Relaxed structures from a DFT study of these cases:
- MoCl5 adsorbed on a full inhibitor layer of octylphosphonic acid (bound by OctPO3H2 → PC8H18O3* + ½ H2; 5.0 per nm²) on bare TiN(100)
- the reaction MoCl5 → MoCl4* + Cl* at a full inhibitor layer of octylphosphonic acid (bound by OctPO3H2 → PC8H18O3* + ½ H2; 5.0 per nm²) on bare TiN(100)
- the reaction [C8H17O3P]H* + MoCl5 → [C8H17O3P]MoCl4* + HCl at a full inhibitor layer of octylphosphonic acid (bound by OctPO3H2 → PC8H18O3* + ½ H2; 5.0 per nm²) on bare TiN(100)
- MoCl5 adsorbed on a full inhibitor layer of octylphosphonic acid (bound by OctPO3H2 → PC8H18O3* + ½ H2; 5.0 per nm²), less one molecule per cell, on bare TiN(100)
- the reaction MoCl5 → MoCl4* + Cl* at a full inhibitor layer of octylphosphonic acid (bound by OctPO3H2 → PC8H18O3* + ½ H2; 5.0 per nm²), less one molecule per cell, on bare TiN(100)
- the reaction [C8H17O3P]H* + MoCl5 → [C8H17O3P]MoCl4* + HCl at a full inhibitor layer of octylphosphonic acid (bound by OctPO3H2 → PC8H18O3* + ½ H2; 5.0 per nm²), less one molecule per cell, on bare TiN(100)

They can include metastable forms and reference structures, such as a clean host or a free molecule. Learned potentials proposed many of the starting structures, and made any amorphous part.

A slab (C72Cl5H162MoN80O27P9Ti80, net moment 2.9 μB), relaxed in r2SCAN+rVV10 with the first 80 atoms held:
436
Lattice="13.3585 0 0 0 13.3585 0 0 0 35" pbc="T T F"
N 0 0 6
N 6.679 0 6
Ti 4.676 0.668 6
Ti 11.355 0.668 6
N 2.672 1.336 6
N 9.351 1.336 6
Ti 0.668 2.004 6
Ti 7.347 2.004 6
N 5.343 2.672 6
N 12.023 2.672 6
Ti 3.34 3.34 6
Ti 10.019 3.34 6
N 1.336 4.008 6
N 8.015 4.008 6
Ti 6.011 4.676 6
Ti 12.691 4.676 6
N 4.008 5.343 6
N 10.687 5.343 6
Ti 2.004 6.011 6
Ti 8.683 6.011 6
N 0 6.679 6
N 6.679 6.679 6
Ti 4.676 7.347 6
Ti 11.355 7.347 6
N 2.672 8.015 6
N 9.351 8.015 6
Ti 0.668 8.683 6
Ti 7.347 8.683 6
N 5.343 9.351 6
N 12.023 9.351 6
Ti 3.34 10.019 6
Ti 10.019 10.019 6
N 1.336 10.687 6
N 8.015 10.687 6
Ti 6.011 11.355 6
Ti 12.691 11.355 6
N 4.008 12.023 6
N 10.687 12.023 6
Ti 2.004 12.691 6
Ti 8.683 12.691 6
Ti 0 0 8.112
Ti 6.679 0 8.112
N 4.676 0.668 8.112
N 11.355 0.668 8.112
Ti 2.672 1.336 8.112
Ti 9.351 1.336 8.112
N 0.668 2.004 8.112
N 7.347 2.004 8.112
Ti 5.343 2.672 8.112
Ti 12.023 2.672 8.112
N 3.34 3.34 8.112
N 10.019 3.34 8.112
Ti 1.336 4.008 8.112
Ti 8.015 4.008 8.112
N 6.011 4.676 8.112
N 12.691 4.676 8.112
Ti 4.008 5.343 8.112
Ti 10.687 5.343 8.112
N 2.004 6.011 8.112
N 8.683 6.011 8.112
Ti 0 6.679 8.112
Ti 6.679 6.679 8.112
N 4.676 7.347 8.112
N 11.355 7.347 8.112
Ti 2.672 8.015 8.112
Ti 9.351 8.015 8.112
N 0.668 8.683 8.112
N 7.347 8.683 8.112
Ti 5.343 9.351 8.112
Ti 12.023 9.351 8.112
N 3.34 10.019 8.112
N 10.019 10.019 8.112
Ti 1.336 10.687 8.112
Ti 8.015 10.687 8.112
N 6.011 11.355 8.112
N 12.691 11.355 8.112
Ti 4.008 12.023 8.112
Ti 10.687 12.023 8.112
N 2.004 12.691 8.112
N 8.683 12.691 8.112
Ti 4.674 0.672 10.221
Ti 11.362 0.669 10.214
Ti 0.67 2.01 10.223
Ti 7.35 2.008 10.221
Ti 3.34 3.34 10.225
Ti 10.015 3.348 10.235
Ti 6.007 4.675 10.238
Ti 12.685 4.679 10.237
Ti 1.999 6.012 10.239
Ti 8.682 6.001 10.235
Ti 4.676 7.343 10.236
Ti 11.364 7.34 10.217
N 9.347 8.014 10.215
Ti 0.67 8.672 10.226
Ti 7.328 8.689 10.216
Ti 3.341 10.014 10.228
Ti 10.02 10.025 10.207
Ti 6.008 11.344 10.217
Ti 12.693 11.357 10.217
N 10.688 12.026 10.247
Ti 2.009 12.687 10.217
Ti 8.68 12.697 10.216
N 0.005 0.001 10.255
N 2.671 1.336 10.259
N 9.354 1.339 10.253
N 5.344 2.671 10.257
N 12.021 2.676 10.257
N 1.334 4.011 10.263
N 8.011 4.007 10.265
N 4.005 5.343 10.273
N 10.684 5.343 10.27
N -0.001 6.675 10.272
N 6.68 6.676 10.254
N 2.671 8.011 10.265
N 5.337 9.347 10.268
N 12.026 9.351 10.252
N 1.336 10.682 10.259
N 8.014 10.69 10.254
N 4.009 12.021 10.258
N 6.676 13.357 10.254
N 10.033 10.035 12.232
N 11.377 0.648 12.256
N 4.669 0.68 12.289
N 0.661 2.019 12.285
N 7.359 1.98 12.286
N 3.35 3.322 12.288
N 10.01 3.357 12.317
N 5.999 4.677 12.319
N 12.682 4.666 12.328
N 1.989 6.028 12.317
N 8.687 6.01 12.324
N 4.684 7.329 12.292
N 11.349 7.359 12.269
Ti 9.356 8.024 12.264
N 0.674 8.664 12.285
N 7.331 8.704 12.281
N 3.329 10.035 12.292
N 6.021 11.331 12.274
N 12.684 11.37 12.293
N 2.019 12.669 12.269
N 8.679 12.713 12.276
Ti 6.685 0.005 12.359
Ti 2.68 1.338 12.397
Ti 9.353 1.328 12.374
Ti 5.34 2.662 12.376
Ti 12.031 2.684 12.364
Ti 1.334 4.007 12.398
Ti 7.998 3.999 12.39
Ti 4.017 5.336 12.405
Ti 10.657 5.351 12.419
Ti 6.7 6.676 12.364
Ti 13.317 6.675 12.411
Ti 2.662 8.002 12.413
Ti 12.026 9.351 12.384
Ti 1.332 10.687 12.371
Ti 8.003 10.694 12.398
Ti 4.004 12.018 12.389
Ti 10.691 12.02 12.359
Ti 13.357 13.352 12.391
Ti 5.357 9.344 12.45
O 0.25 0.036 14.333
O 9.635 1.328 14.31
O 2.882 8.096 14.345
O 12.252 9.407 14.328
O 8.195 10.892 14.339
O 4.228 12.109 14.345
O 2.489 1.226 14.364
O 11.904 2.494 14.393
O 5.536 2.633 14.397
O 1.538 4.067 14.351
O 5.131 9.253 14.414
O 1.136 10.579 14.421
O 10.505 11.937 14.405
O 6.502 13.224 14.395
O 7.773 3.812 14.46
O 3.809 5.201 14.467
O 10.698 5.547 14.493
O 13.013 6.607 14.51
Cl 9.418 8.438 14.544
Cl 6.877 6.714 14.766
P 1.298 0.747 15.197
P 10.665 2.032 15.187
H 9.207 3.609 15.249
P 2.533 4.812 15.242
H 1.038 6.376 15.249
P 3.909 8.816 15.231
P 13.259 10.113 15.225
P 9.257 11.542 15.228
P 5.28 12.773 15.225
H 4.719 1.462 15.305
H 13.242 2.334 15.282
P 6.576 3.326 15.304
H 2.469 10.402 15.255
H 11.839 11.707 15.281
H 7.878 13.15 15.269
H 5.167 4.921 15.441
P 11.856 6.097 15.404
O 9.97 3.278 15.795
O 1.815 6.077 15.809
O 4.686 0.689 15.923
O 0.584 1.958 15.885
O 3.185 10.057 15.861
O 12.549 11.343 15.885
O 8.579 12.794 15.879
O 5.809 4.465 16.046
Mo 9.118 6.638 16.013
H 13.238 4.288 16.224
H 6.388 10.958 16.243
H 2.543 12.393 16.232
H 11.842 0.298 16.268
O 11.139 7.134 16.287
H 1.097 8.378 16.287
H 10.451 9.828 16.32
H 6.976 1.285 16.403
H 5.058 7.108 16.407
H 3.613 3.086 16.465
C 11.115 1.039 16.606
H 8.266 2.429 16.63
C 12.458 4.928 16.63
C 0.339 9.09 16.62
C 9.7 10.551 16.636
C 5.704 11.73 16.614
C 1.784 13.093 16.584
C 7.186 2.32 16.652
C 2.888 3.862 16.718
C 4.295 7.84 16.674
H 10.193 0.503 16.84
H 12.785 8.519 16.821
H 8.798 9.966 16.834
H 0.89 12.511 16.819
H 1.944 3.348 16.915
H 11.585 4.315 16.853
H 3.367 7.297 16.872
H 4.771 11.217 16.857
H 3.137 1.08 17.605
Cl 7.967 7.94 17.589
H 7.159 12.985 17.611
H 12.527 2.301 17.663
H 5.649 9.15 17.721
H 1.695 10.394 17.694
C 2.259 0.476 17.836
Cl 9.112 5.035 17.827
H 4.305 5.076 17.823
H 0.47 6.17 17.772
H 11.081 11.773 17.765
C 11.612 1.75 17.871
C 12.886 5.64 17.925
C 4.722 8.613 17.922
C 0.789 9.817 17.89
C 10.154 11.222 17.927
C 6.242 12.45 17.854
C 3.317 4.636 17.968
C 6.709 2.647 18.072
H 2.619 5.461 18.145
H 1.477 1.162 18.176
H 10.865 2.478 18.2
H 6.543 3.72 18.18
H 12.134 6.39 18.176
H 3.96 9.356 18.182
H 0.015 10.527 18.2
H 5.513 13.198 18.179
H 5.756 2.146 18.272
H 9.405 11.942 18.272
H 11.041 9.373 18.584
H 3.294 12.094 18.579
H 12.537 13.305 18.604
H 1.771 8.072 18.683
H 7.205 10.699 18.674
H 8.72 2.673 18.755
H 5.606 6.853 18.777
H 0.346 3.878 18.876
C 11.879 0.74 18.987
H 7.932 1.131 19.002
H 3.945 2.843 18.976
C 1.058 8.834 19.024
C 10.382 10.152 18.994
C 6.533 11.5 19.01
C 2.597 12.856 18.956
C 7.778 2.212 19.066
C 13.009 4.694 19.109
C 4.94 7.664 19.096
C 3.343 3.73 19.195
H 9.438 9.641 19.209
H 1.69 12.314 19.249
H 10.94 0.247 19.264
H 12.035 4.229 19.295
H 0.134 8.296 19.266
H 5.607 11.006 19.322
H 2.331 3.361 19.403
H 3.985 7.197 19.367
H 9.318 5.874 19.714
H 4.146 0.659 19.898
H 8.112 12.662 19.893
H 0.107 1.82 19.962
H 6.51 8.783 20.028
H 2.554 10.004 20.032
H 11.953 11.153 20.071
C 3.203 0.17 20.18
C 12.512 1.347 20.231
H 4.921 4.77 20.214
H 1.105 5.851 20.192
C 7.153 12.225 20.197
C 5.55 8.34 20.314
C 1.606 9.508 20.275
C 10.979 10.693 20.28
C 3.908 4.412 20.433
C 0.112 5.417 20.366
H 2.539 0.975 20.519
C 7.519 2.612 20.509
H 7.246 3.675 20.549
H 6.514 13.073 20.477
H 11.874 2.152 20.613
H 12.796 6.261 20.56
H 4.908 9.171 20.639
H 0.919 10.306 20.588
H 3.316 5.306 20.668
H 10.344 11.501 20.667
H 6.666 2.055 20.92
H 9.573 2.993 20.967
Cl 9.539 6.178 20.98
H 11.75 8.8 20.96
H 4.102 11.744 20.984
H 0.009 12.863 20.953
H 6.379 6.539 21.134
H 2.471 7.724 21.109
H 8.019 10.496 21.141
C 12.753 0.33 21.34
H 9.074 1.336 21.277
C 3.457 12.563 21.329
C 8.754 2.383 21.37
H 4.497 2.584 21.389
H 0.758 3.63 21.372
C 1.821 8.547 21.436
C 11.139 9.625 21.353
C 7.39 11.351 21.418
C 5.773 7.386 21.479
C 0.156 4.52 21.594
H 10.16 9.18 21.573
H 2.509 12.095 21.62
H 11.796 13.238 21.633
C 3.954 3.499 21.651
H 0.864 8.084 21.705
H 12.502 4.154 21.806
H 4.812 6.968 21.8
H 6.438 10.926 21.758
H 2.936 3.18 21.912
H 9.017 12.505 22.23
H 5.057 0.298 22.269
H 1.037 1.351 22.29
H 7.446 8.415 22.348
H 3.404 9.641 22.398
H 12.752 10.575 22.415
C 4.088 13.22 22.549
C 0.068 0.918 22.573
H 5.623 4.473 22.586
H 1.724 5.583 22.607
C 11.762 10.154 22.635
C 8.046 12.113 22.562
C 6.469 8.034 22.668
C 2.434 9.205 22.664
C 8.565 2.724 22.839
C 0.719 5.204 22.83
H 7.44 12.996 22.808
H 3.464 0.704 22.871
H 8.248 3.771 22.928
C 4.616 4.137 22.863
H 12.824 1.752 22.952
H 5.893 8.909 23
H 1.803 10.047 22.98
H 11.161 10.991 23.013
H 0.11 6.085 23.07
H 10.638 3.114 23.224
H 4.066 5.043 23.15
H 7.75 2.118 23.26
H 12.496 8.265 23.345
H 0.882 12.425 23.305
H 4.883 11.405 23.38
H 7.21 6.2 23.493
H 3.214 7.389 23.502
H 10.148 1.462 23.558
H 8.829 10.38 23.561
C 9.832 2.509 23.657
C 11.897 9.101 23.727
C 4.284 12.261 23.716
C 0.281 13.26 23.687
H 5.248 2.294 23.754
H 1.37 3.397 23.789
C 6.66 7.083 23.84
C 2.615 8.246 23.834
C 8.252 11.276 23.817
C 0.788 4.29 24.046
H 10.908 8.684 23.951
H 3.312 11.848 24.007
H 12.673 12.827 23.97
C 4.715 3.201 24.059
H 1.639 7.839 24.119
H 5.681 6.72 24.174
H 7.28 10.915 24.174
H 3.707 2.875 24.349
H 13.138 3.931 24.286
H 9.946 12.381 24.602
H 1.93 0.921 24.661
H 8.394 8.052 24.709
H 5.928 13.315 24.661
H 4.27 9.271 24.791
H 0.163 10.062 24.795
C 0.954 0.497 24.916
C 8.956 12.045 24.926
C 4.949 12.905 24.924
H 6.437 4.124 24.994
C 7.398 7.717 25.011
C 3.278 8.888 25.044
C 12.528 9.651 24.999
C 9.659 2.86 25.127
H 2.415 5.309 25.051
H 9.386 3.912 25.246
H 8.387 12.935 25.208
H 4.344 0.368 25.315
H 0.35 1.302 25.341
C 5.419 3.824 25.256
C 1.401 4.962 25.266
H 6.859 8.59 25.389
H 2.686 9.729 25.418
H 11.92 10.456 25.419
H 8.865 2.261 25.582
H 4.892 4.716 25.604
H 0.815 5.832 25.573
H 10.575 2.687 25.696
H 5.096 12.184 25.731
H 1.11 13.106 25.694
H 7.517 7.015 25.839
H 12.638 8.88 25.764
H 9.088 11.435 25.821
H 3.394 8.174 25.862
H 5.481 3.125 26.092
H 1.457 4.279 26.117

A slab (C72Cl4H161MoN80O27P9Ti80, net moment 2.9 μB), relaxed in r2SCAN+rVV10 with the first 80 atoms held:
434
Lattice="13.3585 0 0 0 13.3585 0 0 0 35" pbc="T T F"
N 0 0 6
N 6.679 0 6
Ti 4.676 0.668 6
Ti 11.355 0.668 6
N 2.672 1.336 6
N 9.351 1.336 6
Ti 0.668 2.004 6
Ti 7.347 2.004 6
N 5.343 2.672 6
N 12.023 2.672 6
Ti 3.34 3.34 6
Ti 10.019 3.34 6
N 1.336 4.008 6
N 8.015 4.008 6
Ti 6.011 4.676 6
Ti 12.691 4.676 6
N 4.008 5.343 6
N 10.687 5.343 6
Ti 2.004 6.011 6
Ti 8.683 6.011 6
N 0 6.679 6
N 6.679 6.679 6
Ti 4.676 7.347 6
Ti 11.355 7.347 6
N 2.672 8.015 6
N 9.351 8.015 6
Ti 0.668 8.683 6
Ti 7.347 8.683 6
N 5.343 9.351 6
N 12.023 9.351 6
Ti 3.34 10.019 6
Ti 10.019 10.019 6
N 1.336 10.687 6
N 8.015 10.687 6
Ti 6.011 11.355 6
Ti 12.691 11.355 6
N 4.008 12.023 6
N 10.687 12.023 6
Ti 2.004 12.691 6
Ti 8.683 12.691 6
Ti 0 0 8.112
Ti 6.679 0 8.112
N 4.676 0.668 8.112
N 11.355 0.668 8.112
Ti 2.672 1.336 8.112
Ti 9.351 1.336 8.112
N 0.668 2.004 8.112
N 7.347 2.004 8.112
Ti 5.343 2.672 8.112
Ti 12.023 2.672 8.112
N 3.34 3.34 8.112
N 10.019 3.34 8.112
Ti 1.336 4.008 8.112
Ti 8.015 4.008 8.112
N 6.011 4.676 8.112
N 12.691 4.676 8.112
Ti 4.008 5.343 8.112
Ti 10.687 5.343 8.112
N 2.004 6.011 8.112
N 8.683 6.011 8.112
Ti 0 6.679 8.112
Ti 6.679 6.679 8.112
N 4.676 7.347 8.112
N 11.355 7.347 8.112
Ti 2.672 8.015 8.112
Ti 9.351 8.015 8.112
N 0.668 8.683 8.112
N 7.347 8.683 8.112
Ti 5.343 9.351 8.112
Ti 12.023 9.351 8.112
N 3.34 10.019 8.112
N 10.019 10.019 8.112
Ti 1.336 10.687 8.112
Ti 8.015 10.687 8.112
N 6.011 11.355 8.112
N 12.691 11.355 8.112
Ti 4.008 12.023 8.112
Ti 10.687 12.023 8.112
N 2.004 12.691 8.112
N 8.683 12.691 8.112
Ti 4.674 0.672 10.221
Ti 11.362 0.67 10.214
Ti 0.67 2.01 10.223
Ti 7.351 2.008 10.222
Ti 3.341 3.341 10.225
Ti 10.015 3.349 10.236
Ti 6.007 4.675 10.238
Ti 12.685 4.679 10.238
Ti 1.999 6.012 10.24
Ti 8.682 6 10.235
Ti 4.675 7.343 10.236
Ti 11.364 7.339 10.217
N 9.347 8.014 10.216
Ti 0.67 8.671 10.227
Ti 7.328 8.688 10.216
Ti 3.341 10.014 10.229
Ti 10.02 10.024 10.206
Ti 6.008 11.343 10.217
Ti 12.693 11.357 10.217
N 10.688 12.026 10.246
Ti 2.009 12.687 10.217
Ti 8.68 12.697 10.216
N 0.005 0.001 10.254
N 6.676 -0.001 10.254
N 2.671 1.336 10.258
N 9.354 1.339 10.253
N 5.345 2.671 10.258
N 12.021 2.676 10.256
N 1.335 4.011 10.263
N 8.011 4.006 10.265
N 4.005 5.343 10.273
N 10.684 5.343 10.27
N 6.679 6.676 10.254
N 13.357 6.675 10.273
N 2.671 8.011 10.265
N 5.337 9.347 10.268
N 12.026 9.351 10.252
N 1.336 10.682 10.259
N 8.014 10.69 10.253
N 4.009 12.02 10.257
N 10.033 10.035 12.231
N 11.377 0.648 12.257
N 4.669 0.68 12.289
N 0.661 2.019 12.285
N 7.36 1.98 12.287
N 3.351 3.322 12.289
N 10.01 3.357 12.318
N 5.999 4.677 12.318
N 12.682 4.667 12.33
N 1.988 6.027 12.319
N 8.687 6.01 12.323
N 4.683 7.329 12.293
N 11.349 7.359 12.27
Ti 9.356 8.023 12.267
N 0.673 8.663 12.286
N 7.33 8.703 12.28
N 3.329 10.035 12.293
N 6.021 11.331 12.274
N 12.683 11.37 12.292
N 2.019 12.669 12.269
N 8.679 12.713 12.276
Ti 6.686 0.005 12.357
Ti 2.68 1.338 12.395
Ti 9.354 1.329 12.374
Ti 5.341 2.662 12.376
Ti 12.031 2.683 12.363
Ti 1.334 4.007 12.397
Ti 7.998 3.998 12.392
Ti 4.017 5.336 12.405
Ti 10.656 5.351 12.422
Ti 6.7 6.676 12.364
Ti 13.315 6.675 12.414
Ti 2.662 8.002 12.414
Ti 12.025 9.351 12.381
Ti 1.332 10.687 12.368
Ti 8.003 10.694 12.395
Ti 4.004 12.018 12.387
Ti 10.69 12.02 12.357
Ti -0.001 13.352 12.388
Ti 5.356 9.344 12.451
O 0.25 0.036 14.333
O 9.635 1.331 14.313
O 2.885 8.094 14.349
O 12.249 9.407 14.326
O 8.193 10.891 14.337
O 4.227 12.11 14.345
O 2.491 1.227 14.364
O 11.905 2.494 14.393
O 5.541 2.635 14.399
O 1.538 4.065 14.351
O 5.131 9.256 14.418
O 1.135 10.579 14.42
O 10.505 11.938 14.404
O 6.504 13.223 14.396
O 7.777 3.815 14.46
O 3.81 5.203 14.468
O 10.69 5.545 14.5
O 13.006 6.608 14.517
Cl 9.416 8.432 14.543
Cl 6.871 6.709 14.762
P 1.3 0.747 15.194
P 10.67 2.028 15.189
P 2.533 4.811 15.239
P 3.909 8.818 15.234
P 13.256 10.114 15.221
P 9.257 11.538 15.225
P 5.28 12.774 15.223
H 4.729 1.465 15.304
H 13.245 2.335 15.283
P 6.583 3.326 15.305
H 9.232 3.625 15.274
H 1.033 6.371 15.254
H 2.464 10.4 15.252
H 11.835 11.706 15.277
H 7.88 13.147 15.271
P 11.846 6.098 15.409
H 5.179 4.923 15.451
O 9.982 3.268 15.817
O 1.813 6.073 15.811
O 4.689 0.69 15.922
O 0.586 1.957 15.885
O 3.18 10.058 15.861
O 12.546 11.344 15.881
O 8.579 12.788 15.882
Mo 9.105 6.639 16.033
O 5.815 4.46 16.055
H 13.232 4.286 16.217
H 6.385 10.957 16.243
H 2.544 12.391 16.226
H 11.853 0.289 16.258
O 11.132 7.134 16.296
H 1.096 8.382 16.291
H 10.458 9.826 16.309
H 6.983 1.28 16.392
H 5.09 7.143 16.433
H 3.621 3.085 16.452
C 11.124 1.026 16.602
C 7.198 2.312 16.645
H 8.278 2.42 16.612
C 12.454 4.926 16.63
C 0.333 9.091 16.618
C 9.703 10.543 16.628
C 5.702 11.729 16.612
C 1.786 13.09 16.58
C 2.894 3.858 16.711
C 4.296 7.847 16.684
H 10.203 0.487 16.833
H 12.779 8.516 16.811
H 8.803 9.952 16.822
H 0.891 12.507 16.813
H 1.953 3.34 16.911
H 11.581 4.315 16.859
H 3.382 7.274 16.859
H 4.768 11.219 16.853
H 3.142 1.071 17.603
Cl 7.907 7.965 17.566
H 7.155 12.985 17.611
H 12.535 2.286 17.662
H 1.682 10.389 17.704
C 2.261 0.471 17.832
H 4.307 5.085 17.807
Cl 9.114 5.082 17.84
H 0.46 6.188 17.759
H 5.594 9.179 17.773
H 11.079 11.758 17.769
C 11.621 1.733 17.868
C 12.892 5.633 17.924
C 4.669 8.629 17.945
C 0.768 9.822 17.889
C 10.15 11.209 17.923
C 6.237 12.45 17.852
C 3.328 4.629 17.96
C 6.74 2.63 18.073
H 1.481 1.16 18.171
H 10.873 2.459 18.2
H 6.562 3.7 18.187
H 2.62 5.441 18.153
H 12.124 6.36 18.195
H 3.888 9.362 18.177
H 13.353 10.54 18.182
H 5.508 13.199 18.173
H 5.799 2.113 18.288
H 9.4 11.928 18.267
H 11.035 9.359 18.577
H 3.285 12.084 18.578
H 12.55 13.287 18.594
H 8.753 2.714 18.735
H 1.729 8.079 18.715
H 7.192 10.697 18.676
H 0.415 3.879 18.83
H 5.553 6.89 18.842
H 3.996 2.836 18.939
C 11.891 0.719 18.98
H 8.025 1.134 18.952
C 7.834 2.208 19.046
C 1.008 8.845 19.035
C 10.367 10.131 18.984
C 6.524 11.502 19.009
C 2.592 12.85 18.953
C 13.064 4.674 19.09
C 4.862 7.69 19.131
C 3.388 3.713 19.179
H 9.421 9.615 19.177
H 1.682 12.313 19.244
H 10.953 0.223 19.255
H 12.105 4.182 19.286
H 0.078 8.309 19.257
H 5.594 11.014 19.321
H 2.384 3.328 19.401
H 3.906 7.209 19.373
H 4.146 0.642 19.898
H 8.105 12.66 19.895
H 0.117 1.796 19.962
H 6.388 8.827 20.113
H 2.481 10.018 20.07
H 11.917 11.123 20.098
C 3.199 0.161 20.177
C 12.523 1.322 20.227
H 4.97 4.761 20.179
H 1.157 5.844 20.163
C 7.143 12.227 20.196
C 0.178 5.387 20.35
C 1.526 9.527 20.293
C 10.94 10.662 20.284
C 3.965 4.388 20.414
C 5.416 8.39 20.364
H 2.541 0.972 20.513
C 7.576 2.56 20.501
H 6.506 13.077 20.473
H 11.883 2.124 20.611
H 7.275 3.613 20.571
H 12.853 6.218 20.569
H 4.761 9.228 20.641
H 0.834 10.331 20.581
H 3.367 5.272 20.668
H 10.298 11.467 20.666
H 6.741 1.97 20.902
H 0.012 12.832 20.943
H 9.626 2.971 20.958
H 11.711 8.773 20.97
H 4.076 11.727 20.986
H 7.993 10.492 21.143
H 9.166 1.297 21.213
H 2.366 7.751 21.168
C 12.76 0.3 21.333
C 8.822 2.332 21.347
H 4.596 2.558 21.339
H 0.888 3.605 21.321
H 6.211 6.614 21.272
C 3.44 12.554 21.33
C 11.082 9.588 21.354
C 7.368 11.352 21.418
C 1.708 8.578 21.468
C 4.044 3.462 21.62
C 0.267 4.475 21.566
C 5.581 7.465 21.562
H 10.099 9.14 21.552
H 2.486 12.098 21.621
H 11.801 13.211 21.625
H 0.744 8.118 21.716
H 12.629 4.076 21.793
H 4.606 7.041 21.834
H 6.411 10.933 21.75
H 3.036 3.124 21.892
H 8.997 12.492 22.248
H 5.055 0.267 22.268
H 1.053 1.302 22.287
H 5.716 4.439 22.548
H 7.185 8.535 22.516
H 3.265 9.681 22.461
H 12.67 10.534 22.453
C 4.079 13.206 22.548
C 0.078 0.881 22.567
H 1.829 5.556 22.569
C 8.021 12.104 22.57
C 2.286 9.25 22.706
C 11.674 10.118 22.651
C 8.639 2.609 22.831
C 4.714 4.094 22.832
C 0.834 5.158 22.802
C 6.192 8.148 22.778
H 7.417 12.989 22.814
H 3.468 0.701 22.866
H 12.844 1.723 22.944
H 8.319 3.65 22.973
H 5.589 9.027 23.046
H 1.649 10.099 22.99
H 11.066 10.961 23.007
H 4.161 4.994 23.132
H 0.215 6.027 23.057
H 7.825 1.985 23.226
H 10.717 2.967 23.23
H 0.868 12.382 23.306
H 12.385 8.234 23.398
H 4.847 11.384 23.387
H 10.214 1.308 23.488
C 9.906 2.35 23.637
H 3.044 7.451 23.596
H 8.787 10.363 23.567
H 5.361 2.244 23.697
H 1.521 3.351 23.734
H 6.882 6.343 23.713
C 4.259 12.248 23.719
C 0.274 13.223 23.684
C 11.777 9.075 23.754
C 8.208 11.259 23.822
C 2.431 8.31 23.894
C 4.83 3.147 24.017
C 0.934 4.234 24.009
C 6.311 7.236 23.991
H 10.781 8.663 23.957
H 3.28 11.85 24.009
H 12.66 12.8 23.962
H 1.448 7.901 24.152
H 7.231 10.898 24.162
H 3.827 2.816 24.316
H 13.292 3.861 24.262
H 5.314 6.878 24.273
H 9.893 12.355 24.642
H 1.926 0.874 24.663
H 5.914 13.285 24.665
C 0.948 0.455 24.915
H 6.561 4.061 24.945
H 7.98 8.244 24.943
H 4.043 9.365 24.89
H 0.013 10.048 24.852
C 8.898 12.016 24.948
C 4.929 12.886 24.927
H 2.561 5.272 24.995
C 12.376 9.637 25.036
C 9.74 2.633 25.122
C 3.047 8.975 25.116
C 5.546 3.758 25.213
C 1.558 4.903 25.225
C 6.968 7.91 25.187
H 8.326 12.903 25.231
H 4.334 0.357 25.316
H 0.346 1.262 25.341
H 9.486 3.682 25.295
H 11.756 10.446 25.432
H 8.936 2.026 25.548
H 6.402 8.79 25.503
H 2.436 9.814 25.458
H 5.023 4.646 25.577
H 0.963 5.759 25.554
H 10.652 2.414 25.68
H 5.067 12.165 25.735
H 1.099 13.061 25.692
H 12.467 8.875 25.812
H 9.016 11.397 25.839
H 3.145 8.273 25.948
H 5.618 3.05 26.041
H 7.036 7.234 26.042
H 1.643 4.211 26.066
